Within rev-vdW-DF2, splitting of surface-bound Zn(C$_{2}$H$_{5}$)(acac) into Zn(C$_{2}$H$_{5}$)* and acac* at Ru(0001) (acac: acetylacetonate) is found to have a Zn-O distance in the transition state (breaking bond) of 2.25 Å, a magnitude of the transition state's imaginary frequency (rigid slab) of 34 cm-1, a net Bader charge on the adsorbate in the transition state of -0.47 e and a zero-point correction to the forward barrier of 0.00 eV.

the surface reaction Zn(acac)(ads) → Zn(ads) + acac(ads) on Ni(111) (acac: acetylacetonate) was studied in rev-vdW-DF2, where its Zn-O distance in the transition state (breaking bond) equals 2.07 Å, its magnitude of the transition state's imaginary frequency (rigid slab) equals 91 cm-1, its net Bader charge on the adsorbate in the transition state equals -0.55 e and its zero-point correction to the forward barrier equals -0.08 eV.